First-principles data

crystal, space group, case, method, polarization-dependent reflectance difference (800 nm) [points]
AlN8Zr6, "P3m1, trigonal", -, r2SCAN meta-GGA, 14
Na5Ba2Te2, P4/nmm, "wavelength: 800, thickness: 10", r2SCAN meta-GGA, 12
Ca2La2Li12Te3, "P4/nmm, tetragonal", "wavelength: 800, thickness: 10", DFT (PBEsol), 3
Ge2N8Ti5, "R-3m, rhombohedral", -, r2SCAN meta-GGA, 8